compound	system	functional	remark	ΔG(separated reactants → product complex) at 25 °C [kJ/mol]
aqueous cleavage of the In-O bond of In(OH)2(H2O)-OZn(OH)(H2O)2 (a cluster model of an oxide of In, Ga, Zn or Sn, such as IGZO or ITO) by HCl	with 3 extra waters treated explicitly, 1 mol L⁻¹ preassembled etchant, metal first coordinates the incoming group	r2SCAN-D4/SMD//B3LYP-D4	this method missed its lab check; includes the metal's uptake of water; the metal may hold too few waters; forms with a further bridge, which can be much lower, were left out	-56.3
the aqueous cleavage of the W-O bond of WO2(OH)-OWO2OH (a cluster model of WO3) by HF2⁻ with NH4⁺	3 further explicit waters, etchant at 1 mol/L, its parts already together, a path on which the metal first binds the new group	PBE0-D3(BJ)/SMD//B3LYP-D4	this method missed its lab check; includes the metal's uptake of water; the metal may hold too few waters; forms with a further bridge, which can be much lower, were left out	-33.9
Si-N bond breaking in silicon nitride (modeled by the cluster Si(NH₂)₂(OH)-NHSiH₃) by an aqueous etchant of HF plus H₃PO₄	associative reaction path, 1 M etchant as a preformed complex, 3 added explicit waters	PBE0-D3(BJ)/SMD//B3LYP-D4	this method missed its lab check	-121.4
rupture of the Ge–H bond in Ge(OH)₃-H on reaction with F⁻ in aqueous medium	associative attack at 1 molar etchant, with 3 more water molecules included explicitly	r2SCAN-D4/SMD//B3LYP-D4	this method missed its lab check	-12.4
aqueous OH⁻ etch step on SiN_x (cage cluster Si₄(NH)₆, Si-N bond broken at corner SiF-NH, other corners H-passivated)	associative attack at 1 molar etchant, with 3 more water molecules included explicitly	LC-ωPBE-D3(BJ)/SMD//B3LYP-D4	this method missed its lab check	-106.8
the aqueous cleavage of the Si-Ge bond of SiH2(OH)-Ge(GeH3)3 (a cluster model of SiGe) by OH⁻	3 further explicit waters, etchant at 1 mol/L, associative path	ωB97M-V/C-PCM//B3LYP-D4	this method missed its lab check	-72.8
combined attack of H₃PO₄ and H₃O⁺ on a Si(OH)₃-OSiH₃ cluster representing SiO₂ with Si–O bond rupture in aqueous medium	associative reaction path, 1 M etchant as a preformed complex, 3 added explicit waters	LC-ωPBE-D3(BJ)/SMD//B3LYP-D4	this method missed its lab check	27.2
the aqueous cleavage of the Si-Si bond of Si(SiH3)(OH)2-SiH3 (a cluster model of silicon) by NH3	3 further explicit waters, etchant at 1 mol/L, associative path	LC-ωPBE-D3(BJ)/SMD//B3LYP-D4	this method missed its lab check	-50.8
aqueous cleavage of the Hf-O bond of Hf(OH)3-OTi(OH)3 (a cluster model of doped or mixed HfO2) by F⁻	3 additional explicit waters, etchant concentration 1 mol/L, via initial coordination of the entering group to the metal	ωB97M-V/SMD//B3LYP-D4	this method missed its lab check; includes the metal's uptake of water; the metal may hold too few waters; forms with a further bridge, which can be much lower, were left out	-44.0
splitting of the germanium–oxygen bond in Ge(OH)₃-OH by the joint action of HF and the H₃O⁺ cation in water	associative reaction path, 1 M etchant as a preformed complex, 3 added explicit waters	r2SCAN-D4/SMD//B3LYP-D4	this method missed its lab check	9.8
hydrolytic Si–N scission by the acid H₃O⁺(aq) in a Si(NH₂)(OH)₂-NH₂ cluster representing silicon nitride	associative attack at 1 molar etchant, with 3 more water molecules included explicitly	DLPNO-CCSD(T)/CBS//B3LYP-D4 plus ωB97M-V/SMD solvation	this method missed its lab check	-95.4
breaking of the Ge-O bond in a cluster model of SiGe oxide, Ge(OH)₃-OSi(OH)₃, on reaction with HF in the aqueous phase	associative attack at 1 molar etchant, with 3 more water molecules included explicitly	LC-ωPBE-D3(BJ)/SMD//B3LYP-D4	this method missed its lab check	20.3